* CF3COOH on an amorphous SiO2 surface with an Si-CH3 density of 4.1 nm⁻², coverage 0.69 per nm², intact: r2SCAN+rVV10 (remark: one small patch, and a learned potential made the glass) shortest O-H···O hydrogen bond length, from the adsorbate's H to the acceptor 1.75 angstrom, largest adsorption-induced change in O-H bond length 0.023 angstrom, largest adsorption-induced change in C-O bond length -0.018 angstrom, largest adsorption-induced change in C-F bond length 0.005 angstrom